With PBEsol, we obtain for trigonal NaTlS [#156] a static k value of 12.1.
With r2SCAN, we obtain for RbHS [P21/m] a static k value of 5.8.
Calculations on InNbS4 [P2/c] with r2SCAN+D3(BJ)-ATM (remark: doubtful) yield a static k value of 65.3.
Calculations on orthorhombic Na₂PbI₄ [#65] (-1.2% equibiaxial strain in (001)) with PBEsol yield a static k value of 10.2.
With r2SCAN, we obtain for tetragonal Ga₄AlAs₅ [#82] (remark: doubtful) a static k value of 12.7.
Calculations on tetragonal NaGaGeO₄ [#82] with PBEsol yield a static k value of 6.6.
Calculations on K2HOCl [P21/m] with r2SCAN yield a static k value of 5.8.
Calculations on rhombohedral CsRbK₂BeAs₂ [#160] with PBEsol (remark: doubtful) yield a static k value of 8.9.
With PBEsol, we obtain for monoclinic KAuO₂ [#12] a static k value of 7.3.
Calculations on tetragonal CsK₃H₄ [#139] (+2.4% equibiaxial strain in (001)) with r2SCAN yield a static k value of 14.4.
With r2SCAN+D4, we obtain for rhombohedral K₃Ag₃AsP [#160] a static k value of 11.9.
With PBEsol, we obtain for tetragonal In₃Al₂P₅ [#119] (remark: doubtful) a static k value of 12.6.
Calculations on tetragonal K₂HgSnSe₄ [#121] with r2SCAN yield a static k value of 10.8.
With r2SCAN+D3(BJ), we obtain for NaLiCuPS4 [I-4] (-1.6% biaxial strain in the (001) plane) a static k value of 7.7.
Calculations on Sb2SO6 [C2/c] with r2SCAN yield a static k value of 11.6.
With PBEsol, we obtain for tetragonal LiCuAl₂S₄ [#82] a static k value of 7.7.